Computed values

| crystal | system | theory | remark | result |
|---|---|---|---|---|
| Me2S2 adsorbed on α-cristobalite SiO2(101) with 4.9 single silanols per nm² | associative (non-dissociative) adsorption at 0.61 nm⁻² | HSE06-D3//r2SCAN+rVV10 | the same calculation in r2SCAN+rVV10 missed its lab check | adsorption energy (negative if bound) -0.64 eV |
| amorphous InGaZnO4 | O atom (bonded to 2 In and 1 Ga; 2.58 Å from the defect) at an O vacancy holding one H (charge +1; as H on metal; the missing O was bonded to 3 In and 1 Zn; nearest metals Zn at 1.9 Å, In at 2.0 Å, In at 2.4 Å, In at 2.4 Å and Ga at 3.5 Å) | HSE06 on r2SCAN geometries | such values missed their lab check; a learned potential made the glass | quadrupole coupling C_Q of ¹⁷O 6.63 MHz |
| CH2CHCC(a) → CHCHCC(a) + H(a) on the Ru(10-15) facet | - | optB88-vdW//rev-vdW-DF2 | the same calculation in rev-vdW-DF2 missed its lab check | activation barrier from the adsorbed reactant 0.73 eV |
| amorphous HfO2 with 6.7 OH/nm² | tricarbonyl(trimethylenemethane)ruthenium adsorbed on a full inhibitor layer of acetylacetone (enol) (bound by Hacac + OH* → C5H7O2* + H2O; 3.3 per nm²), simulation cell cross-section 1.19 nm² | HSE06-D3(BJ)//r2SCAN+rVV10 | not checked against measurements; one patch of a glass that a learned potential made | molecular adsorption energy (negative if bound) -0.58 eV |